Computed values

With r²SCAN, we obtain for TiRu₂Ge in Fm-3m (under +1.8% shear between [110] and [001]) a computed E_gap of 0.00 eV.

With HSEsol, we obtain for indium phosphide in P4₂/mnm a computed E_gap of 1.39 eV. In the lab, InP (phase not stated) shows a band gap of 1.35 eV (direct, unstrained).